Computed values

Crystal  Space group  Case  Functional  Remark  Shortest distance between two atoms [Å]
Au3Cd2  #12  -  PBEsol  -  2.875
tantalum(V) oxide  #65  (110) surface, 11.1 Å thick film  PBEsol  doubtful  1.823
TaAsP  #12  -  PBEsol  -  2.388
YSc2Al2N5  #12  -  PBE  -  2.057